Computed values

compound	system	functional	remark	share of sites whose stable charge is 0 [%]
oxygen vacancy in amorphous In–Ga–Zn–O (In:Ga:Zn = 2:1:2)	27 potential electron traps sampled, Fermi level at the conduction band bottom	HISS	a learned potential made the glass; not checked against measurements	33